Computed values

L10 NiZn (P4/mmm), +2% (001) biaxial strain by GGA-PBE => DOS within ~0.2 eV of EF 0.341 states/eV per atom, average Fermi velocity 6.646 10⁵ m/s, E_strained − E_unstrained 1.967 meV per atom, average of the two in-plane principal stresses (tension taken as positive) 1.361 GPa
rutile-type magnesium fluoride, -2% (001) biaxial strain by GGA-PBE => static dielectric constant κ 5.4; vs experimental value: unstrained MgF2 (P42/mnm): static permittivity = 5.5